Calculated properties

With r2SCAN+rVV10, we obtain for a (105)-oriented surface of Y2CoC in Immm (top layer Y, then CoC) a Δz of surface Y (positive away from the slab center) of -0.06 Å.
Calculations on O on the N site (O_N) in Cs2Pd(N3)4 in P21/c (site 4e at 0.23 0.52 0.08, in equilibrium with the phases into which the crystal would decompose) with r2SCAN with HSE06 band edges yield a formation energy (charge +1, Fermi level at VBM) of -0.25 eV, a formation energy (charge 0, Fermi level at VBM) of 1.22 eV and a formation energy (charge -1, Fermi level at VBM) of 3.08 eV.